Simulation summary

crystal, symmetry, case, functional, (1/ρ)(dρ/dT) of the phonon-limited resistivity at 300 K in r2SCAN with any SOC correction [% per K]
TcReV₂, Fm-3m, spin-orbit: if heavy, "Ziman's formula (on r²SCAN's electron-phonon coupling, with PBEsol's spin-orbit correction)", 0.398
Au₂Pd₂Lu, Cmmm, spin-orbit: if heavy, "Ziman's formula (on r²SCAN's electron-phonon coupling, with PBEsol's spin-orbit correction)", 0.345
BiZnPd₆, P4/mmm, -, "Ziman's formula (on r²SCAN's electron-phonon coupling, with PBEsol's spin-orbit correction)", 0.344
Sc₇As₄Te₃, R-3m, spin-orbit: if heavy, "Ziman's formula (on r²SCAN's electron-phonon coupling, with PBEsol's spin-orbit correction)", 0.376
Nb3Re4Al2, I4/mmm, spin-orbit: if heavy, "Ziman's formula (on r²SCAN's electron-phonon coupling, with PBEsol's spin-orbit correction)", 0.376
Ag₄Pd₄YLu, Amm2, spin-orbit: if heavy, "Ziman's formula (on r²SCAN's electron-phonon coupling, with PBEsol's spin-orbit correction)", 0.350
NbSiTe, P4/nmm, spin-orbit: if heavy, "Ziman's formula (on r²SCAN's electron-phonon coupling, with PBEsol's spin-orbit correction)", 0.374
BeTaB, P6₃/mmc, spin-orbit: if heavy, "Ziman's formula (on r²SCAN's electron-phonon coupling, with PBEsol's spin-orbit correction)", 0.465
Zr4WGe3, P-31m, spin-orbit: if heavy, "Ziman's formula (on r²SCAN's electron-phonon coupling, with PBEsol's spin-orbit correction)", 0.360
PtTe, P-3m1, spin-orbit: if heavy, "Ziman's formula (on r²SCAN's electron-phonon coupling, with PBEsol's spin-orbit correction)", 0.346
SnGaHf₄C₂, P-6m2, spin-orbit: if heavy, "Ziman's formula (on r²SCAN's electron-phonon coupling, with PBEsol's spin-orbit correction)", 0.374
ScTe₂, P-3m1, spin-orbit: if heavy, "Ziman's formula (on r²SCAN's electron-phonon coupling, with PBEsol's spin-orbit correction)", 0.344
Hf2CN, R-3m, -, "Ziman's formula (on r²SCAN's electron-phonon coupling, with PBEsol's spin-orbit correction)", 0.457
TaHfN, P4/nmm, -, "Ziman's formula (on r²SCAN's electron-phonon coupling, with PBEsol's spin-orbit correction)", 0.393
Ag₂Pd₂Lu, C2/m, spin-orbit: if heavy, "Ziman's formula (on r²SCAN's electron-phonon coupling, with PBEsol's spin-orbit correction)", 0.346
PtLiTe, F-43m, spin-orbit: if heavy, "Ziman's formula (on r²SCAN's electron-phonon coupling, with PBEsol's spin-orbit correction)", 0.351
OsIrAl2, Fm-3m, spin-orbit: if heavy, "Ziman's formula (on r²SCAN's electron-phonon coupling, with PBEsol's spin-orbit correction)", 0.378
Pd₂TeSe₂, R-3m, spin-orbit: if heavy, "Ziman's formula (on r²SCAN's electron-phonon coupling, with PBEsol's spin-orbit correction)", 0.349
Bi₂Zr₆P, P-62m, -, "Ziman's formula (on r²SCAN's electron-phonon coupling, with PBEsol's spin-orbit correction)", 0.359
TaB, Pnma, spin-orbit: if heavy, "Ziman's formula (on r²SCAN's electron-phonon coupling, with PBEsol's spin-orbit correction)", 0.446
Mo₃Ta, P4/mmm, spin-orbit: if heavy, "Ziman's formula (on r²SCAN's electron-phonon coupling, with PBEsol's spin-orbit correction)", 0.381
Ta2WTc, Fm-3m, spin-orbit: if heavy, "Ziman's formula (on r²SCAN's electron-phonon coupling, with PBEsol's spin-orbit correction)", 0.371
Ta₂N, Pnnm, spin-orbit: if heavy, "Ziman's formula (on r²SCAN's electron-phonon coupling, with PBEsol's spin-orbit correction)", 0.383
HfMgH₄, R-3m, spin-orbit: if heavy, "Ziman's formula (on r²SCAN's electron-phonon coupling, with PBEsol's spin-orbit correction)", 0.430
TaZrB₄, Immm, -, "Ziman's formula (on r²SCAN's electron-phonon coupling, with PBEsol's spin-orbit correction)", 0.465
Pt₆Pd₃Zr₂Hf, P4/mmm, spin-orbit: if heavy, "Ziman's formula (on r²SCAN's electron-phonon coupling, with PBEsol's spin-orbit correction)", 0.355
Ta2WMo3, P4mm, spin-orbit: if heavy, "Ziman's formula (on r²SCAN's electron-phonon coupling, with PBEsol's spin-orbit correction)", 0.375
BiLu₃Sb₂, P-3m1, spin-orbit: if heavy, "Ziman's formula (on r²SCAN's electron-phonon coupling, with PBEsol's spin-orbit correction)", 0.350
ThYSbAs, R3m, spin-orbit: if heavy, "Ziman's formula (on r²SCAN's electron-phonon coupling, with PBEsol's spin-orbit correction)", 0.352
Y4Bi3Te3, P4mm, spin-orbit: if heavy, "Ziman's formula (on r²SCAN's electron-phonon coupling, with PBEsol's spin-orbit correction)", 0.345
anti-CdI2-type Ta₂C, -, spin-orbit: if heavy, "Ziman's formula (on r²SCAN's electron-phonon coupling, with PBEsol's spin-orbit correction)", 0.412
Th₂LaH₆, I4/mmm, spin-orbit: if heavy, "Ziman's formula (on r²SCAN's electron-phonon coupling, with PBEsol's spin-orbit correction)", 0.411